DFT results

Within r²SCAN+rVV10, Ra2Zn2Sb2O (space group P6_3/mmc, no. 194) is found to have an average volume per atom of 28 Å^3/atom.
LiTlPuSe3 (space group Cmcm, no. 63) was studied in r²SCAN+rVV10, where its average volume per atom equals 26 Å^3/atom.
LiVO2(TeO3) (space group P2_12_12_1, no. 19) was studied in r2SCAN, where its average volume per atom equals 13 Å^3/atom.
Within r2SCAN, RhPdSi2 (space group Pmc2_1, no. 26) is found to have an average volume per atom of 14 Å^3/atom.
ZnSeF (space group C2) was studied in r2SCAN, where its average volume per atom equals 21 Å^3/atom.
Ti4Pd5Zn (space group P4/mmm, no. 123) was studied in r2SCAN, where its average volume per atom equals 15 Å^3/atom.
RbSiTe3 (space group P-1, no. 2) was studied in r²SCAN+rVV10, where its average volume per atom equals 37 Å^3/atom.
Within r2SCAN, Ba2Pd4GaSn (space group P-3m1, no. 164) is found to have an average volume per atom of 25 Å^3/atom.